* gaseous AlCl(NiPr2)⁻, anion of: chloro(diisopropylamido)aluminium: ωB97M-V//ωB97X-D3(BJ) ground-state spin multiplicity 1
* Co substituting for Ni at the Σ5 (310)[001] symmetric tilt grain boundary in CsCl-type NiAl, one solute atom per 0.78 nm²: PBEsol (remark: not checked against measurements) segregation energy from a substitutional site in bulk NiAl (negative if bound) (most stable site) 0.02 eV
* atomic H adsorbed on Ru(0001) precovered with 1.3 dmbd per nm², 1.59 nm² cell, dmbd: 2,3-dimethylbutadiene: rev-vdW-DF2 (remark: this method missed its lab check on clean surfaces; the clean surface's cell may differ in width) change in adsorption energy from the clean surface (positive if weaker) 0.02 eV
* thermal ALD of Ni2Si on Ni-terminated δ-Ni2Si(100) (axes b < a < c) from Ni(CH2CHCH2)Cp, then SiHCl3, then H2, doses: 10 Pa for 2 s then 100 Pa for 10 s then 100 Pa for 10 s, with 5 s purges: a mean-field microkinetic model on RPBE//rev-vdW-DF2 (worse than guessing on published processes) (remark: this model missed its lab check; growth from the precursor alone may be false; the precursor already loosens a ligand as it lands; the model has no sink for the precursor's carbon, so any that stays limits growth; no sign that the precursor is stable; some by-products' volatility is assumed; a dose's limit may be the assumed depth at some temperatures; near this end, etching may be this functional's error) highest temperature of the ALD window (scanned from 50 to 400 °C) 300 °C
* hydroxylated monoclinic HfO2(-111), with 2.3 terminal OH and 2.3 bridging OH per nm²: HSE06//r2SCAN+rVV10 (remark: a thin slab's edges, which may be those of its other face) valence band maximum relative to the vacuum level -7.73 eV, conduction band minimum relative to the vacuum level -1.76 eV
* amorphous InGaZnO4 of low density (5.53 g/cm³), Zn atom (bonded to 4 O; 3.47 Å from the defect) at an O vacancy holding one H (charge +1; as H on metal; the missing O was bonded to 3 Ga and 1 Zn; nearest metals Ga at 2.1 Å, Zn at 2.2 Å, Ga at 2.4 Å, Ga at 2.5 Å and Ga at 3.1 Å): r2SCAN (remark: not checked against measurements; a learned potential made the glass; the structure isn't a minimum in HSE06; without the cell's charged background, about 0.2 eV higher per unit of positive charge; with the core hole its sign may differ) initial-state Zn 1s binding-energy shift (relative to its element's mean in the defect-free film) 0.44 eV, initial-state Zn 1s binding-energy shift (relative to the same atom without the defect) 0.27 eV
* zinc-blende SiGe [F-43m], interstitial C, an ordered alloy, net spin 1 μB at charge +1 and 0 μB at charge 0: HISS (remark: such values missed their lab check) relaxation energy (charge +1, from the geometry of charge 0) 0.14 eV, Huang Rhys factor (charge +1, from the geometry of charge 0) 4.8, effective phonon energy (charge +1, along the +1/0 configuration coordinate) 28 meV, relaxation energy (charge 0, from the geometry of charge +1) 0.14 eV, Huang Rhys factor (charge 0, from the geometry of charge +1) 4.7, effective phonon energy (charge 0, along the +1/0 configuration coordinate) 30 meV
* zinc blende gallium monoarsenide, N$_\text{As}$, neutral defects at 1e20 cm⁻³: r2SCAN + T-matrix and Boltzmann transport (remark: this method missed its lab check) lattice thermal conductivity at 300 K (free paths limited by boundaries to 20 nm) 5.74 W/(m K), lattice thermal conductivity at 300 K (free paths limited by boundaries to 100 nm) 11.9 W/(m K), lattice thermal conductivity at 300 K (free paths limited by boundaries to 1000 nm) 22.1 W/(m K)
* c-elemental silicon, nearest-neighbor Zn$_\text{Si}$–Ge$_\text{Si}$ pair, charge 0, spin 1, about Cs symmetry, nucleus: Si with 4 Si at 2.36 Å, 3.83 Å from the atom with the most spin, mean of 2 alike: PBEsol on HSE06 geometries (remark: the ground state is unsure; the isotropic part lacks core polarization) isotropic ²⁹Si hyperfine coupling a -5.25 MHz, axial ²⁹Si hyperfine coupling b (A∥ = a + 2b) -1.99 MHz
* gaseous InMe2(OH)⁻, doublet, anion of: hydroxodimethylindium: ωB97X-D3(BJ) Hirshfeld charge on the In atom 0.14 e, least positive Hirshfeld charge on one methyl ligand -0.36 e, most positive Hirshfeld charge on one methyl ligand -0.34 e, Hirshfeld charge on the hydroxo ligand -0.44 e, Hirshfeld spin population on the In atom 0.72, lowest Hirshfeld spin population on one methyl ligand 0.10
* amorphous In-Ga-Zn oxide (In:Ga:Zn = 1:1:2), O atom (bonded to 1 In, 1 Ga and 2 Zn at 1.89 to 2.49 Å), defect-free, quenched sample 2: LAK on r2SCAN geometries (remark: such values missed their lab check; a learned potential made the glass) quadrupole coupling C_Q of ¹⁷O 3.90 MHz
* gas-phase reaction MoOF4 + Si(OH)(OSiH3)3 → MoO(OH)F3 + SiF(OSiH3)3, second reactant: a molecular model of a lone silanol; surface modeled: silica: ωB97M-V//ωB97X-D3(BJ) (remark: not checked against measurements) activation enthalpy at 298 K (from separated reactants, singlet path) 6.1 kJ/mol
* 4-monolayer-thick WSe$_{2}$ film stacked as AbA BaB AbA BaB, stacking order: bottom → top, anions: uppercase: LDA (remark: not checked against measurements) lattice constant (fixed at the lone layer's) 3.252 Å, electrostatic potential step (vacuum above minus below) 0.0 mV, out-of-plane 2D polarization (positive upward) 0.000 pC/m
* SiO$_{2}$/Si(110) interface, O atom (bonded to 2 Si at 1.62 Å with an angle of 149°; 1.6 Å from the defect's centre; 1.8 Å into the amorphous SiO2 from the interface) at a Si dangling bond (backed by two O and one Si) (charge 0; spin moment 1 μB; 1.4 Å into the amorphous SiO2 from the interface) in a stack: HSE06 ΔSCF (remark: atoms' shifts narrowly missed their lab check; one small model of the interface; the mean of any spin-split line) core-level O 1s binding-energy shift (relative to the same atom without the defect) -0.09 eV
* freestanding (001)-oriented tetragonal Hf$_{0.5}$Zr$_{0.5}$O$_{2}$ (P42/nmc) thin film with a thickness of 2 cation layers, indices based on a 3.6 × 3.6 × 5.2 Å unit cell, Hf and Zr ordered on alternate planes, no adsorbates, symmetry fixed: r2SCAN+rVV10 (remark: not checked against measurements; keeps its phase only while its symmetry is held) spacing between cation layers 1 and 2 (counted from the surface, mean of both faces) 2.680 Å
* ZrN (zirconium(III) nitride) [Fm-3m], freestanding 1.72-nm-thick (111)-oriented thin film, 13 atomic planes thick, zirconium outermost on each side: RPBE on rescaled r2SCAN geometries (remark: not checked against measurements) excess energy over the bulk crystal (0 K, surplus atoms referred to Zr metal) 0.142 eV/atom, excess energy per nominal surface area (0 K, surplus atoms referred to Zr metal) 1.61 J/m²
* scandium-doped wurtzite AlN (41.7% of cation sites), (0001) film, biaxial strain ε = -2%, one Al$_{28}$Sc$_{20}$N$_{48}$ quasirandom cell, lowest-lying unconstrained +P to −P path found, 48 f.u.: HSE06 on r2SCAN+rVV10 geometries (remark: not checked against measurements) switching barrier 64.5 meV per formula unit
* gaseous Ni(PF3), name: (trifluorophosphine)nickel: ωB97M-V//ωB97X-D3(BJ) (remark: not checked against measurements; unsure, as CCSD(T) disagrees; the double hybrid and the other functionals disagree) vertical ionization energy 7.67 eV, adiabatic ionization energy 7.02 eV
* gas-phase dissociative ionization e⁻ + Ga(NMe2) → Ga + NMe2⁺ + 2 e⁻: CCSD(T)//ωB97X-D3(BJ) (remark: not checked against measurements; a ground state's spin is unsure; the ion is taken intact, though it has a lower isomer) thermochemical threshold energy at 0 K 12.13 eV
* CoSi [P213], (201) surface, outer planes as cut: Co/Co/Co/Si at depths of 0.0/0.4/0.6/0.8 Å: optB88-vdW//rev-vdW-DF2 (remark: not checked against measurements) surface energy (at mid-range chemical potentials) 2.69 J/m²
* gaseous InOCl⁺, doublet, cation of: chlorooxoindium: ωB97X-D3(BJ) zero-point energy 0.086 eV
* aqueous conversion of [VO$_{2}$(H$_{2}$O)$_{4}$]⁺ and C$_{4}$H$_{6}$O$_{6}$ into [VO$_{2}$(C$_{4}$H$_{6}$O$_{6}$)(H$_{2}$O)$_{3}$]⁺ and H$_{2}$O, ligand, in any protonation state: L-tartrate: r2SCAN-D4/SMD//B3LYP-D4 with no outer waters (remark: not checked against measurements, and ωB97M-V/SMD's mean absolute error on binding constants is 8.1 log units) log10 of the equilibrium constant at 25 °C -3.8
* clean (100) surface of MgO, surface Mg atom (bonded to 5 O, and to N of the adsorbate; level with the adsorbate-free surface's top heavy atom) beside reacted trisilylamine (rearranged), surface concentration Γ = 0.71 nm⁻²: r2SCAN on r2SCAN+rVV10 geometries (remark: other products may be lower) Bader charge of Mg (ground state) 1.66 e, Bader charge of Mg (with the core hole, counting its charge) 2.27 e
* CH$_{3}$CHCHC(CH$_{3}$)O adsorbed on RhAl(110) exposing both Al and Rh atoms: detailed balance with unit sticking on optB88-vdW//rev-vdW-DF2 (remark: the same calculation in rev-vdW-DF2 missed its lab check on binding energies) log10 of the desorption rate constant in s⁻¹ (200 °C) 1.4, log10 of the desorption rate constant in s⁻¹ (300 °C) 4.5, log10 of the desorption rate constant in s⁻¹ (400 °C) 6.6